formula, system, functional, remark, ΔEB(O 1s) with respect to the pristine-film O average [eV]
amorphous InGaZnO_x (In/Ga/Zn molar ratio 1/3/2), "O atom (neighbours Ga at 1.84 Å (which has 4 O), Zn at 1.93 Å (4 O), In at 2.15 Å (5 O)), defect-free, quenched sample 6", r²SCAN ΔSCF, not checked against measurements; a learned potential made the glass, -0.44